Computed values

1. AlN, germanium-for-aluminum substitution complexed with a zirconium-for-aluminum substitution, charge -1, spin 1/2, about Cs symmetry, nucleus: Al with 4 N at 1.87 to 1.90 Å, 3.01 Å from the atom with the most spin, mean of 2 alike: PBEsol on HSE06 geometries quadrupole coupling constant CQ(²⁷Al) -2.74 MHz, Voronoi spin population of the atom 0.029 electrons